diamond cubic Si in Fd-3m, interstitial vanadium (V, which isn't a vacancy), charge +2, spin 3/2, about Td symmetry, nucleus: Si with 4 Si at 2.35 to 2.36 Å, 4.53 Å from the atom with the most spin, mean of 12 alike / DD-PBE0 on HSE06 geometries (remark: the isotropic part lacks core polarization) / ²⁹Si isotropic hf coupling (Axx + Ayy + Azz)/3 -0.39 MHz / axial component b of the ²⁹Si hyperfine tensor (A∥ = a + 2b) 0.14 MHz
4H-SiC, iron dopant on a silicon site, 4H polytype, charge -1, spin 5/2, on the hexagonal site of Si, about C3v symmetry, nucleus: Si with 4 C at 1.85 to 1.90 Å, 3.08 Å from the atom with the most spin, mean of 3 alike / PBEsol on HSE06 geometries (remark: the isotropic part lacks core polarization) / ²⁹Si isotropic hf coupling (Axx + Ayy + Azz)/3 -3.87 MHz / axial component b of the ²⁹Si hyperfine tensor (A∥ = a + 2b) -0.71 MHz